SG4 gives the In<sub>Zn</sub> defect in monoclinic RbLiZnO<sub>2</sub> in C2/m, no. 12 (1-in-6 replacement) a substitution energy of 1.31 eV.
MS-PBEl predicts that the I<sub>Cl</sub> defect in cubic Cs<sub>2</sub>CdSnCl<sub>6</sub> in Fm-3m, no. 225 (1-in-18 replacement) (remark: doubtful: it includes the strain energy of another functional's geometry) has a substitution energy of 0.93 eV.
r2SCAN meta-GGA gives In substituting for Mg (site 3 of 3) in Mg3Cd2Zn3S8 in Pm (1 in 6) a substitution energy of 3.16 eV.
MACE-MPA-0 (machine-learned potential) gives the Ta<sub>Ca</sub> defect (4-fold site) in triclinic Ca<sub>5</sub>Pd<sub>2</sub> in P-1, no. 2 (1-in-20 replacement) a substitution energy of 2.17 eV.
TM predicts that Cd substituting for In in Mg4Pt2InAl in P-6m2 (1 in 4) (remark: doubtful: it includes the strain energy of another functional's geometry) has a substitution energy of 0.64 eV.
r2SCAN meta-GGA predicts that the Se<sub>O</sub> defect (6-fold site) in orthorhombic CsNaTiO<sub>3</sub> in Cmcm, no. 63 (1-in-24 replacement) has a substitution energy of 3.36 eV.
optB86b-vdW gives the Al<sub>Ge</sub> defect (site 2 of 5) in trigonal Sn<sub>6</sub>Ge<sub>5</sub>Si in P3m1, no. 156 (1-in-15 replacement) (remark: doubtful: it includes the strain energy of another functional's geometry) a substitution energy of -0.33 eV.
HSE06 hybrid DFT predicts that Te substituting for Cl (site 1 of 2) in FrAuCl3 in I4/mmm (1 in 24) (remark: doubtful: it includes the strain energy of another functional's geometry) has a substitution energy of 2.55 eV.
r2SCAN meta-GGA gives the Zr<sub>Au</sub> defect in Au (1-in-27 replacement) (remark: doubtful) a substitution energy of -1.53 eV.
DFT-LDA gives the Bi<sub>Ga</sub> defect in wolframite-type GaTaO<sub>4</sub> (1-in-4 replacement) (remark: doubtful: it includes the strain energy of another functional's geometry) a substitution energy of 2.79 eV.
DFT-LDA gives the Cd<sub>Sb</sub> defect in orthorhombic Sb<sub>2</sub>Te<sub>3</sub> in Fdd2, no. 43 (1-in-12 replacement) (remark: doubtful: it includes the strain energy of another functional's geometry) a substitution energy of 0.13 eV.
MACE-MPA-0 (machine-learned potential) predicts that the P<sub>S</sub> defect (site 2 of 4) in hexagonal Nb<sub>2</sub>MoVS<sub>8</sub> in P-6m2, no. 187 (1-in-24 replacement) (remark: doubtful: it includes the strain energy of another functional's geometry) has a substitution energy of 1.34 eV.
r2SCAN+rVV10 predicts that the B<sub>C</sub> defect (next to 4 W) in trigonal W<sub>2</sub>TiSiC<sub>4</sub> in P3m1, no. 156 (1-in-16 replacement) (remark: doubtful: it includes the strain energy of another functional's geometry) has a substitution energy of 0.48 eV.
DFT (PBEsol) gives Ba substituting for Cs in CsAgCl3 in I4/mmm (1 in 6) a substitution energy of -2.92 eV.
DFT (PBEsol) predicts that the Cl<sub>O</sub> defect in anti-Ruddlesden–Popper Ca<sub>4</sub>Bi<sub>2</sub>O (1-in-5 replacement) has a substitution energy of 3.38 eV.
optPBE-vdW predicts that Co substituting for Fe in Ta3FeS6 in P6322 (1 in 4) (remark: doubtful: it includes the strain energy of another functional's geometry) has a substitution energy of 0.13 eV.